DFT results

Formula & Symmetry & System & Method & Remark & Result & experiment \\
\hline
hexagonal SnAgBa & #187 & - & DFT-LDA & - & volume per atom 28.5 A^3/atom & - \\
rhombohedral BiK$_2$CsF$_6$ & #146 & at 6 GPa & r2SCAN meta-GGA & - & lowest optical phonon frequency at Γ (imaginary shown as negative) 77.37 cm^-1; mean clamped-ion dielectric constant 2.401; long-wavelength refractive index n$_∞$ averaged over polarisation directions 1.549; extraordinary minus ordinary refractive index -0.021 & - \\
MgLa2Y & I-4m2 & - & mBEEF & - & formation energy from the elements 0.02 eV per atom & - \\
trigonal Al$_3$GaB$_2$As$_6$ & #156 & - & PET-OMAD-S (machine-learned potential) & - & bulk modulus B$_0$ 80 GPa & - \\
tetragonal AlB$_3$N$_4$ & #115 & (001)-plane biaxial strain: +1.2% & DFT (PBEsol) & - & E$_{strained}$ − E$_{unstrained}$ 4.045 meV/atom; avg. in-plane stress (+ = tension) 7.777 GPa & - \\
Ba2Mn2FeCoP4 & C222 & at 3 GPa & HLE17 & - & calculated bandgap energy 0.00 eV & - \\
H4SnNCl3 & R3 & - & r2SCAN+D3(BJ) & - & volume per atom 19.9 A^3/atom & - \\
Cu2O & Pn-3m & -3% uniaxial strain along [110] & PBEsol+D3(BJ) & - & calculated smallest direct gap 0.472 eV & unstrained Cu2O (cuprite, Pn-3m): band gap 2.17 eV \\
hexagonal AlNbMn & #194 & - & PBEsol+SOC & doubtful & mean density of states in a window of roughly ±0.2 eV centred on E$_F$ 0.784 states/eV per atom & - \\
cubic ZnIrTiY & #216 & - & HSE06 hybrid DFT & - & lowest optical phonon frequency at Γ (imaginary shown as negative) 19.28 cm^-1 & - \\
hexagonal Re$_3$N & #187 & - & optB88-vdW & - & calculated bandgap energy 0.00 eV & - \\
triclinic ordered CaAs$_{0.25}$P$_{2.75}$ & #1 & - & DSH & - & calculated smallest direct gap 2.120 eV & - \\